Calculated properties

At the DFT-PBEsol level, the (112̄0) face of PdGaO₂ [R3̄m] (4.4 Å film) shows a calculated Eg of 0.00 eV.
According to DFT-HSE06, the (100) face of Ta₆Nb [C2/m] (15.4 Å film) has a work function of 4.12 eV.
According to DFT-HSE06, the (110) surface of La3Ag2Zn [P4/mmm] (10.6 Å film) (remark: doubtful: it includes the strain energy of another functional's geometry) has a surface energy σ of 0.83 J/m^2.
At the DFT-PBEsol level, the (001) face of VCr₂ [I4/mmm] (12.9 Å film) shows an average nearest-neighbor distance ⟨dNN⟩ of 2.449 Å, a slab thickness between the outermost nuclei of 11.39 Å and a shortest interatomic distance of 2.440 Å.
According to MGGAC, gallium at the sulfur position (GaS) in orthorhombic InS [Pnnm] (1 in 16) (remark: doubtful) has a calculated largest gap near EF of 0.398 eV and a calculated highest occupied to lowest unoccupied eigenvalue gap of 0.000 eV. In the lab, undoped InS (orthorhombic, Pnnm) shows a band gap of 1.9 eV.
At the HISS level, the (110) surface of KLiO [Cmce] (12.8 Å film) (remark: doubtful: it includes the strain energy of another functional's geometry) shows a surface energy σ of 0.49 J/m^2.
At the DFT-PBEsol level, a neutral Se vacancy in Ni3InSnSe2 [R-3m] (28-atom cell, from the pure elements) shows a formation energy E_f of 2.06 eV.
According to r²SCAN+SOC, the (110) face of MgHfZrPd [P4mm] (11.5 Å film) has a density of states within about 0.2 eV of the Fermi energy of 0.753 states/eV per atom.
At the mBEEF level, the (112̄0) face of YAgSe₂ [P3̄m1] (16.1 Å film) shows an ionization potential of 5.61 eV.
At the DFT-PBEsol level, a neutral Eu vacancy in Eu2PI [R-3m] (28-atom cell) (remark: doubtful: the average over energy may be far from the value at the Fermi level itself, and can even change the other way) shows a density of states within about 0.4 eV of the Fermi energy of 3.547 states/eV per atom.
At the DFT-HSE06 level, Ru₄NiGe₅ [C2/m] shows a cell volume per atom of 13.3 Å³ per atom.
According to DFT-HSE06, CsMnBr₃ [P6₃/mmc] (remark: not the ground state) has a calculated largest gap near EF of 3.809 eV, a calculated highest occupied to lowest unoccupied eigenvalue gap of 3.809 eV and a largest local magnetic moment (spin contribution) of 4.553 μ_B. Experimentally, it has an ordered moment of 3.5 μB (CsNiCl3 type, for Mn, 4.5 K).